{"formula": "famatinite Cu3SbS4", "case": "Cu-site Pb (Pb_Cu) (site 2 of 2), 1 in 12", "xc": "r²SCAN", "density of states within about 0.4 eV of the Fermi energy [states/eV per atom]": 0.314}
{"formula": "LaPd2GaGe", "sg": "P4/nmm", "case": "neutral Pd vacancy (5-fold site), 30-atom cell", "xc": "optB88-vdW", "density of states within about 0.4 eV of the Fermi energy [states/eV per atom]": 0.681}